Simulation summary

Calculations on LiMgLaPd2 (space group I-4m2) with r2SCAN meta-GGA (remark: without LO-TO splitting) yield a highest optical phonon frequency at Γ of 380 cm-1.

With r2SCAN meta-GGA, we obtain for TiTaW2 (space group Pmmm, no. 47) a volume of 16.4 A^3/atom.

With AM05, we obtain for BaCu2As2 (space group P4/nmm, no. 129) an E_form of -0.54 eV atom⁻¹.

Calculations on ZnBeSe2 (space group I-42d, no. 122) with r2SCAN meta-GGA yield a density ρ of 4.880 g/cm^3, a mean nearest-neighbor separation of 2.296 Å, an a of 5.434 Å, a lattice constant c of 10.71 Å and a mean separation ⟨d⟩ between zinc and its 4 closest neighbors of 2.444 Å.

With r²SCAN+rVV10, we obtain for Nb2Ni3RhAl6 (space group I4mm, no. 107) (at 20 GPa) a volume of 12.3 A^3/atom.

Calculations on Ag2AlBS4 (space group I-4, no. 82) (biaxially strained by -0.75% in the (001) plane) with DFT (PBEsol) (remark: without LO-TO splitting) yield a highest optical phonon frequency at Γ of 616 cm-1.

Calculations on Cs2SrCaI2Br4 (space group I4/mmm, no. 139) with vdW-DF-cx yield a lowest zone-centre optic mode frequency (negative when imaginary) of -37.95 cm-1.

Calculations on Ti2Nb2Ru (space group R-3m, no. 166) with WC yield an E_form of -0.21 eV atom⁻¹.

With AK13, we obtain for Zn5S2Se2Te (space group Imm2, no. 44) (remark: doubtful) a hole conductivity effective mass (directional harmonic mean) of 0.509 m0.

With HSE03, we obtain for alpha-Ti (biaxially strained by +1.5% in the (10-10) plane) an electronic density of states near the Fermi level (within about 0.2 eV) of 0.677 states/eV per atom and a ⟨vF⟩ of 3.659 10⁵ m/s.

Calculations on TiZn (space group Cmmm, no. 65) with TPSS yield an electronic density of states near the Fermi level (within about 0.4 eV) of 0.688 states/eV per atom.

Calculations on CaMg2S3 (space group C2/m, no. 12) with DFT (PBEsol) yield a total (electronic + ionic) dielectric constant of 14.1.

Calculations on ordered Hf0.5Zr0.5Rh2 (space group F-43m, no. 216) with r2SCAN meta-GGA yield an electronic density of states near the Fermi level (within about 0.2 eV) of 0.985 states/eV per atom.

With r2SCAN meta-GGA, we obtain for InGaV2O8 (space group C2/m, no. 12) a total (electronic + ionic) dielectric constant of 9.7.

Calculations on Mo2WAl (space group Fm-3m) with DFT (PBEsol) yield a ΘD (elastic) of 356.2 K.

With PET-OMat-S (machine-learned potential), we obtain for InAl4P4Sb (space group R3m) (+1.5% uniaxial strain along [11-20]) a volume of 23.7 A^3/atom.